* GaPb2Sn2(100) slab (P2/c, #13), d_slab = 18.3 Å: PET-OMat-S (machine-learned potential) surface energy γ 0.32 J m-2
* sodium tetrathiostannate(001) slab (P-42_1c, #114), d_slab = 13.9 Å: GGA-PBEsol surface energy γ 0.39 J m-2